When Fe substituting for In in wolframite-type InVO4 (space group P2/c) (1 in 4) is calculated with DFT-HSE06, the theoretical largest energy gap near the Fermi level is 3.097 eV, the theoretical energy of the lowest unoccupied state relative to the highest occupied state is 3.097 eV, the total spin moment m_s of the cell is 5 Bohr magnetons and the largest local magnetic moment (spin contribution) is 4.082 Bohr magnetons. We ran DFT (LDA) on the Zn_Au defect in triclinic AuSb2S2 (space group P-1, No. 2) (1 in every 6 substituted) and found that its N(E) within ~0.4 eV of E_F is 0.262 states/eV per atom.